Calculated properties

compound	system	functional	remark	energy of the equally strained parent crystal relative to the unstrained bulk monoclinic (P21/c) phase [meV per cation]
slab model of the tetragonal Hf0.5Zr0.5O2 (001) surface (P42/nmc, free-standing, 6 cation layers)	indexed on a 3.6 × 3.6 × 5.2 Å cell, Hf and Zr in alternate planes, at +1.5% biaxial strain, bare	HSE06 on r²SCAN+rVV10 geometries	not checked against measurements	156.0